Computed values

Task: estimate the HISS result for a GdSeO3Cl(010) slab in Pnma (t_film = 10.5 Å).
Answer: maximum local spin moment 6.921 μ_B